compound & space group & system & theory & remark & result \\
\hline
CSe2 & P42/mnm & at 1 GPa & HISS & doubtful & hole mass (harmonic mean over directions) 0.702 m_e \\
Mg₂Zn₃SSe₄ & R3m & biaxially strained by +3% in the (10-10) plane & r2SCAN & - & hole mass (harmonic mean over directions) 0.415 m_e; energy relative to the unstrained cell 12.98 meV/atom; mean in-plane stress, positive in tension 2.951 GPa \\
Rb₂CaCl₂Br₂ & I4/mmm & - & r2SCAN & doubtful & hole mass (harmonic mean over directions) 2.294 m_e \\
C₃H₃BrN₂S₃ & P2₁/m & biaxially strained by -1% in the (001) plane & rVV10 & - & hole mass (harmonic mean over directions) 2.375 m_e; energy relative to the unstrained cell 0.349 meV/atom; mean in-plane stress, positive in tension -0.347 GPa \\
C₇H₄F₂Se & P2₁/m & under 1 GPa pressure & LDA & doubtful & hole mass (harmonic mean over directions) 3.629 m_e \\
Ga2B2P3Sb & R3m & - & PBEsol & - & hole mass (harmonic mean over directions) 0.236 m_e \\
Hf2Sn3S4Se6 & P3m1 & +1.5% biaxial strain in the (0001) plane, other dimensions held & TASK & - & hole mass (harmonic mean over directions) 0.354 m_e \\
Pb4ZnS5 & R-3m & on the lattice of Pb4CdS5 & r2SCAN & - & hole mass (harmonic mean over directions) 0.203 m_e \\
YInCO & R-3m & - & r2SCAN & - & hole mass (harmonic mean over directions) 0.272 m_e; shear modulus (Hill average) 76.42 GPa; Young's modulus (Hill average) 193.2 GPa; elastic constant C11 272.5 GPa; elastic constant C12 70.34 GPa \\
NbI₅ & P-1 & - & LDA & - & hole mass (harmonic mean over directions) 0.869 m_e \\
Cs₄Li₃AgTi₂Te₈ & C2 & biaxially strained by -2% in the (001) plane & r2SCAN & - & hole mass (harmonic mean over directions) 0.897 m_e; energy relative to the unstrained cell 2.938 meV/atom; mean in-plane stress, positive in tension -0.620 GPa \\
MnPdPtO₆ & P-31m & - & r2SCAN+rVV10 & not the ground state & hole mass (harmonic mean over directions) 3.061 m_e; largest spin moment on one atom 3.035 μB; energy relative to the P312 order 8.243 meV/atom \\
PbSb₂O₆ & P-31m & (0001) in-plane biaxial strain of -4.5%, no out-of-plane cell relaxation & LDA & - & hole mass (harmonic mean over directions) 0.597 m_e; energy relative to the unstrained cell 70.22 meV/atom; mean in-plane stress, positive in tension -19.25 GPa \\
C18H8B2N4O4 & P-1 & - & r2SCAN+rVV10 & doubtful & hole mass (harmonic mean over directions) 1.086 m_e \\
Na₄CuI₅ & R-3m & - & PBEsol & - & hole mass (harmonic mean over directions) 1.270 m_e \\
C₈H₁₂S₄ & P-1 & - & vdW-DF-cx & - & hole mass (harmonic mean over directions) 1.980 m_e \\
BaAl₂Hf₂O₈ & P-3 & - & r2SCAN & - & hole mass (harmonic mean over directions) 4.726 m_e; shear modulus (Hill average) 25.30 GPa; Young's modulus (Hill average) 68.07 GPa; elastic constant C11 120.3 GPa; elastic constant C12 59.87 GPa \\
Li₂ZnGeS₂Se₂ & Fmm2 & - & LDA & doubtful & hole mass (harmonic mean over directions) 0.827 m_e \\
C4H6N6O3 & C2/c & - & r2SCAN+rVV10 & doubtful & hole mass (harmonic mean over directions) 3.947 m_e \\
Sr₁₀N₄SeS₃ & P1 & - & MS0 & - & hole mass (harmonic mean over directions) 2.265 m_e \\
C₆Cl₄O₂ & P2₁/c & under 3 GPa pressure & vdW-DF-C09 & - & hole mass (harmonic mean over directions) 1.413 m_e \\
RbAu₂PSe₄ & I222 & biaxially strained by +0.75% in the (001) plane & r2SCAN+SOC & - & hole mass (harmonic mean over directions) 0.675 m_e; energy relative to the unstrained cell 0.479 meV/atom; mean in-plane stress, positive in tension 0.343 GPa \\
Li3NbS2Se2 & Cmm2 & -0.8% biaxial strain in the (100) plane & PBEsol & doubtful & hole mass (harmonic mean over directions) 1.759 m_e \\
Zn₃SeTe₂ & C222 & (001) in-plane biaxial strain of +1.5%, no out-of-plane cell relaxation & HLE17 & - & hole mass (harmonic mean over directions) 0.364 m_e \\